Computed values

crystal  space group  method  result
ZrCuP  P-6m2, no. 187  r²SCAN  mean Bader charge (Zr) 1.64 e; mean Bader charge (Cu) -0.41 e; mean Bader charge (P) -1.22 e
Fe$_4$Ni$_5$Pt  C2/m, no. 12  r²SCAN  mean Bader charge (Fe) 0.45 e; mean Bader charge (Ni) -0.16 e; mean Bader charge (Pt) -0.99 e
NASICON-type silver zirconium phosphate  -  r²SCAN  mean Bader charge (Ag) 0.77 e; mean Bader charge (Zr) 2.82 e; mean Bader charge (P) 3.92 e; mean Bader charge (O) -1.51 e
Ti$_4$Mn$_3$Co  Pmmm, no. 47  r²SCAN  mean Bader charge (Ti) 1.14 e; mean Bader charge (Mn) -1.06 e; mean Bader charge (Co) -1.39 e
Cu$_2$AlSeS$_2$  Cc, no. 9  r²SCAN  mean Bader charge (Cu) 0.56 e; mean Bader charge (Al) 2.29 e; mean Bader charge (Se) -0.93 e; mean Bader charge (S) -1.24 e
SrCaZn$_2$Bi$_4$  I4mm, no. 107  r2SCAN+rVV10  mean Bader charge (Sr) 1.37 e; mean Bader charge (Ca) 1.39 e; mean Bader charge (Zn) 0.16 e; mean Bader charge (Bi) -0.77 e
CsHgScCl$_6$  P312, no. 149  r2SCAN+rVV10  mean Bader charge (Cs) 0.90 e; mean Bader charge (Hg) 0.98 e; mean Bader charge (Sc) 2.03 e; mean Bader charge (Cl) -0.65 e
SrMgCuGa$_2$  Imm2, no. 44  r²SCAN  mean Bader charge (Sr) 1.35 e; mean Bader charge (Mg) 1.43 e; mean Bader charge (Cu) -1.07 e; mean Bader charge (Ga) -0.85 e